First-principles data

## C on O's site near the interface of amorphous Al2O3 on β-Ga2O3(-201), 3.4 Å from interface 1 on the β-Ga<sub>2</sub>O<sub>3</sub> side
TASK results
remark: one site in one model; a metastable level in HSE06; includes a wider rearrangement of the stack; an unsure charge correction; its depth differs with its charge; the same calculation in HSE06 missed its lab check
defect transition energy (+4/+3) measured upward from the top of the β-Ga<sub>2</sub>O<sub>3</sub> valence band: 2.29 eV